scalar-relativistic Hartree-Fock gives an isolated pair of neutral Mg and Sr atoms (lowest electronic state found, relative to the separate atoms) (remark: not checked against measurements) a V(r = 0.2 Å) of 8677.1 eV, a V(r = 0.25 Å) of 5420.0 eV, a V(r = 0.3 Å) of 3539.1 eV, a V(r = 0.35 Å) of 2417.3 eV, a V(r = 0.4 Å) of 1724.7 eV and a V(r = 0.45 Å) of 1276.6 eV.

r²SCAN+rVV10 predicts that the ligand transfer F* + BCl3 → Cl* + BFCl2, which hands Cl to a top Al atom (originally bonded to 6 F; already with 1 Cl in place of as many F) on α-AlF3(01-12) at its sixfold site (1.92 nm² cell) (remark: not checked against measurements) has an adsorption energy before reaction (negative if bound) of -1.05 eV.

r²SCAN gives crystalline InP (F-43m) containing 6.25 S_P impurities per hundred P sites (1.2×10²¹ cm⁻³) (periodic impurity array (q = 0), undoped r2SCAN+rVV10 latt. params., w/o SOC) (remark: not checked against measurements; the sampled k-points may miss some valleys) an EF − EC of 1.033 eV.

GGA-PBEsol gives the band of the bend of SiH bonded to two Cl and Ge (the higher in wavenumber of 2 such; one mode per cell) at the reacting site after the step SiH2Cl2(g) → SiHCl2* + H* (at two bonded surface atoms (bare Ge and bare Ge)) on Si(110) with adsorbed H covering the rest of the surface (1.3 nm² supercell) (remark: not checked against measurements; the product may have lower forms; rough, from few k-points) an IR intensity per cell summed over both in-plane directions of 70 km/mol.

r²SCAN gives an O atom (bonded to 2 In and 1 Ga; 3.11 Å from the defect) at an O vacancy (charge +2; the missing O was bonded to 2 In and 1 Zn; nearest metals Zn at 2.0 Å, In at 2.0 Å, In at 2.6 Å, Ga at 3.1 Å and Ga at 3.2 Å) in a-InGaZnO4 cooled at a rate of 270 × 10¹² K/s (remark: not checked against measurements; a learned potential made the glass; without the cell's charged background, about 0.2 eV higher per unit of positive charge; with the core hole its sign may differ) an O 1s XPS binding energy shift (initial-state approximation) referenced to the mean of all O sites in the defect-free film of -0.01 eV and an O 1s binding energy shift in the initial-state approximation, relative to the same atom without the defect of 0.17 eV.

r²SCAN+rVV10//rev-vdW-DF2 predicts that the reaction HfHN* → HfN* + H* on Hf/N-terminated HfN(100) (remark: this method puts whole depositions too far uphill; the program warned about an electronic state) has an energy change of the surface reaction, each species adsorbed on its own of 0.50 eV.

optB88-vdW//rev-vdW-DF2 gives Al(N(CH3)2)2(CH3) adsorbed on Al-terminated γ-TiAl(110) (remark: the same calculation in rev-vdW-DF2 missed its lab check on binding energies) a ΔG_ads (harmonic approximation, 200 °C, 10 Pa) of -1.03 eV, a ΔG_ads (harmonic approximation, 300 °C, 10 Pa) of -0.70 eV and a ΔG_ads (harmonic approximation, 400 °C, 10 Pa) of -0.36 eV.

HSE06-D3(BJ)//r²SCAN+rVV10 gives the reaction N-H* + Hf(NEtMe)4 → N-Hf(NEtMe)3* + HNEtMe (first ligand exchange) on β-Si3N4(0001) surface with 6.0 NH2/nm² and 6.0 NH/nm² (surface cell area 1.50 nm²) (remark: r2SCAN+rVV10 missed its lab check on barriers; includes a rearrangement after desorption) an energetic span of the reaction path, desorption included (largest rise from any state to a later one) of 0.87 eV.

r²SCAN + Boltzmann transport with a constant mean free path gives Ir4Sn4Sr3 (I-43m, #217) (after r2SCAN structural relaxation) (remark: this method missed its lab check; the mean Hall coefficient's sign depends on the scattering that is assumed; the bands' parts of the mean Hall coefficient nearly cancel, so unequal scattering could change even its sign) a weak-field ordinary Hall coefficient at 295 K of 1.13 ×10⁻¹⁰ m³/C.

HSE gives a native O interstitial adjacent to Al replacing Ga (O_i–Al_Ga) in beta-gallia (C2/m, #12) (charge -1, spin 1/2, on the Ga site with 6 O at a mean 2.00 Å, about C1 symmetry, nucleus: O with 1 Al at 1.81 Å and 2 Ga at 1.88 to 1.93 Å, 2.12 Å from the atom with the most spin) (remark: this charge is never the stable one) a ¹⁷O HFC principal value Aii (lowest in magnitude) of -25.7 MHz, a principal component of A(¹⁷O) with the second-largest magnitude of -26.7 MHz, a ¹⁷O HFC principal value Aii (greatest in magnitude) of -120 MHz and a core-polarization contribution to the ¹⁷O isotropic hyperfine coupling constant of 25.9 MHz.

vdW-DF2 gives (2,4-dimethylpentadienyl)(ethylcyclopentadienyl)ruthenium adsorbed on Ru(0001), with a full layer of H in fcc hollows (0.99 intact molecules per nm²) (remark: not checked against measurements) an E_slab+ads − E_slab − E_ads,free of -0.84 eV.

RPBE//rev-vdW-DF2 gives the reaction NH3* + O* → NH2* + OH* on Al-terminated Al3Ta(110) an activation barrier from reactants adsorbed at infinite separation of 0.46 eV.

r²SCAN+rVV10 predicts that AlMe2Cl adsorbed on bare NiSi(010), in the setting Pnma, whose b is the shortest axis (0.89 intact molecules per nm²) (remark: not checked against measurements; the thin slab distorts; the surface is metastable, as it has a lower form; at best metastable, as a reacted form is lower in r2SCAN+rVV10) has an adsorption energy relative to ½ [AlMe2Cl]2 of -1.18 eV.

HSE gives interstitial Mg in As2Se3 (C2/m) (with the pure elements as reservoirs) (remark: a lower state may be missing; not checked against measurements) a defect formation energy at mid-gap of -1.53 eV, an energetically most favorable charge state, Fermi level halfway between VBM and CBM of 2 e, a formation energy (charge +2, Fermi level at VBM) of -2.56 eV and a formation energy (charge 0, Fermi level at VBM) of -0.66 eV.

r²SCAN+rVV10//rev-vdW-DF2 predicts that Co/Si-terminated CoSi2(110) with adsorbed CH3CHCHC(CH3)O (remark: the same calculation in rev-vdW-DF2 missed its lab check) has a chemisorption or physisorption energy (negative if bound) of -2.42 eV and an E_form (ref. CH4(g), H2O(g), H2(g)) of 3.66 eV.

r²SCAN gives N replacing O adjacent to C replacing Al (NO–CAl) in α-aluminium oxide (charge 0, C1 symmetry, local vibrational mode: the highest of 3, shared by the defect's C and N) (remark: its lab check passed, but had no case like this) a harmonic ¹⁴N → ¹⁵N isotope shift for the defect N atom of -17.0 cm⁻¹ and a Δω_harm (¹²C→¹³C at defect C) of -36.8 cm⁻¹.